Simulation summary

DFT (r2SCAN) gives ordered Ge₀.₁₂₅Si₀.₈₇₅ (space group Pmm2) (+3% uniaxial strain parallel to [001]) a first-shell Si bond distance (max.) of 2.411 Å and a ⟨ε_⊥⟩ of -0.751 %.
hybrid DFT (HSE06) predicts that PdCu2Ag (space group P4/mmm) (on the lattice of PdCu2In) has a computed band gap of 0.00 eV.
hybrid DFT (HSE06) gives F₄H₄MgSrZn₂ (space group Cmmm) (remark: doubtful: the cell and its end members may not have kept one structure) a mixing energy relative to SrMgZn₂F₈ and SrMgZn₂H₈ in the Cmmm structure of -9.360 meV atom⁻¹.
PBEsol+D3(BJ) predicts that NaSbSe2 (space group R-3m) has an average volume per atom of 24.6 Å3/atom.